Computed values

formula	space group	case	observed	method	remark	result
ReNaP₂	P6₃/mmc	-	-	r2SCAN+rVV10 with independent particles and G0W0's gap, at long wavelengths	-	long-wavelength birefringence in the independent-particle approximation 0.828; long-wavelength refractive index (IPA) 3.62
AlBa₄Si₃	Cm	-	-	r²SCAN	-	heat of formation -0.46 eV per atom
Cs₂TeS₂	Imm2	-	-	r²SCAN	-	crystallographic density Dx 4.11 g/cm^3; energy above the lowest-energy combination of other phases 30 meV atom⁻¹; E_coh per atom 2.89 eV per atom
Pt₃Tc₂B₂	P-3m1	-	-	PBEsol	-	crystallographic density Dx 15.54 g/cm^3; density of states at the Fermi level 0.96 per eV per atom
CdCN2	R-3m	-	-	HSE06 with spin-orbit coupling	-	difference between the direct and fundamental band gaps (HSE06+SOC) 0.05 eV; HSE06 energy gap without minus with spin-orbit interaction 0.00 eV
ordered LiRhSe₁.₅S₀.₅	P3m1	temperature: 300, bands: hse06, carriers: holes, doping: 19	-	perturbation theory (r2SCAN)	-	electronic relative permittivity εel provided to AMSET 14.1
α-SnSe	Pnma	-	hole mass 0.15 m_e (orthorhombic, distorted NaCl)	r2SCAN+rVV10	-	effective hole mass mh* along the direction of largest mass 0.72 m_e; separation ΔE between the top valence band and the next lower band at the hole band edge 0.66 eV; smallest splitting between the lowest and next conduction bands near the conduction band minimum 0.00 eV; smallest energy separation to the next band among states near the valence band maximum 0.41 eV; conduction-band effective mass in the lightest intralayer direction 0.12 m_e; intralayer anisotropy factor of me* (largest/smallest) 1.6
PbSb₂S₄	R-3m	-	-	r²SCAN	-	electron effective mass 0.27 m_e
TaTiScO₆	C2/m	-	-	PBEsol, of the electrons alone, at long wavelengths	-	optical refractive index 2.453; birefringence 0.176
NiGeS	Pmn2₁	-	-	r²SCAN	-	crystallographic density Dx 5.98 g/cm^3; energy above the lowest-energy combination of other phases -59 meV atom⁻¹; E_coh per atom 4.25 eV per atom; density of states at the Fermi level 0.10 per eV per atom
Cd₂AgPd	Fm-3m	-	-	PBEsol	-	mean atomic volume 17.2 A^3/atom
ordered Rb₀.₅Na₀.₅As	C222₁	-	-	r2SCAN+rVV10	-	crystallographic density Dx 3.54 g/cm^3; E_coh per atom 2.56 eV per atom
Mo₃HgTe₂Se₄	P-6m2	-	-	r2SCAN+rVV10	-	mean atomic volume 24.1 A^3/atom
Na₃BP₂	C2/m	-	-	a fit to the RPA's screening (on r2SCAN's bands)	-	screening parameter 1.09 Å⁻¹
ZrOS	P2₁3	-	-	r2SCAN+rVV10	-	heat of formation -2.84 eV per atom
TlPaO4	P4/nbm	-	-	PBEsol	without LO-TO splitting	ω_max(Γ) 613 1/cm
BaAcNi3As3O	P4/nmm	-	-	r²SCAN	-	transport spin polarization (negative if minority spins dominate) 0.0 %; lowest intraband plasma frequency over all polarization directions 0.38 eV; free-carrier plasma frequency along the direction where it is highest 4.82 eV; resistivity–MFP product 15.1 10⁻¹⁶ Ω m²; (ρλ)_min (best transport axis) 10.1 10⁻¹⁶ Ω m²; √⟨v_F²⟩ 4.60 10⁵ m/s
LiCH₃S	P2₁/m	-	-	r2SCAN+D4	-	mean atomic volume 13.3 A^3/atom
Tm₃Li₂PS₄	R3m	temperature: 300	-	r²SCAN	-	largest eigenvalue of κ_lat (r2SCAN, phonon BTE, T = 300 K) 8.26 W/m-K; direction-averaged phonon thermal conductivity of the isotopically pure crystal at 300 K from the Boltzmann transport equation with r2SCAN 6.22 W/m-K; 4-phonon to total scattering rate ratio for heat-carrying modes (phonon BTE, r2SCAN, 300 K) 8 %; phonon MFP at 50% of cumulative κL at 300 K from the Boltzmann transport equation with r2SCAN 48.6 nm
TlNaO	P2₁/m	-	-	r²SCAN	-	r2SCAN electronic dielectric constant 5.45
ZnSi₃P₄	P2/m	-	-	r2SCAN+rVV10	-	heat of formation -0.18 eV per atom
GaHgCa₂	Fm-3m	-	-	r²SCAN	-	net spin moment 0.00 μB/atom
PdSi₅P₄	I-4	-	-	r2SCAN+rVV10	-	low-frequency dielectric constant 17.9
GaScZnO₄	R3m	temperature: 300, carriers: electrons, doping: 19	-	AMSET in r2SCAN	-	μe (AMSET, 300 K) 149 cm² V⁻¹ s⁻¹; Seebeck coefficient calculated with AMSET at 300 K and an electron concentration of 10¹⁹ cm⁻³ -138 μV/K; peak n-type thermoelectric power factor S²σ at 300 K from AMSET 3.7 μW/(cm K²)
AlSiTe₃	R-3	-	-	r2SCAN with independent particles and r2SCAN's gap	-	electronic contribution to the relative permittivity at the independent-particle level 9.85; polarization-dependent absorption edge shift 0.17 eV
ScSO₄Cl	P4/nmm	-	-	the Bethe-Salpeter equation (on r2SCAN's bands)	-	total oscillator strength per unit volume of the lowest-energy bright exciton 3.06 per nm³; energy of the lowest singlet exciton relative to the lowest triplet 132.8 meV; oscillator strength of the first bright exciton along its strongest polarization direction 9.2 per nm³; Eb^BSE (lowest singlet exciton) 1.597 eV; E(first bright exciton) − E(S1) 176 meV; energy of the first non-dark singlet exciton relative to the lowest singlet 176 meV
MnK₂Cl₆	Fm-3m	-	density 2.56 g/cm³ (K2PtCl6 type, powder, X-ray density)	r2SCAN+rVV10	-	crystallographic density Dx 2.63 g/cm^3; energy above the lowest-energy combination of other phases -86 meV atom⁻¹; E_coh per atom 3.25 eV per atom
BaZn2Si2	I4/mmm	-	-	r²SCAN	-	crystallographic density Dx 5.27 g/cm^3; energy above the lowest-energy combination of other phases -15 meV atom⁻¹; E_coh per atom 3.22 eV per atom; density of states at the Fermi level 0.16 per eV per atom
Y₂GeBr₂	R-3m	-	-	r2SCAN+D4	-	net spin moment 0.00 μB/atom
MoNbN	P4/nmm	-	-	r²SCAN	-	resistivity ρ at 300 K 13.7 μΩ cm
InPd₅Si	P4/mmm	-	-	r²SCAN	-	line resistivity at 8 nm linewidth and 300 K (square cross-section, r2SCAN) 20.4 μΩ cm
Na₂P₂O₃S₃	P1	-	-	HSE06	-	theoretical band gap 5.27 eV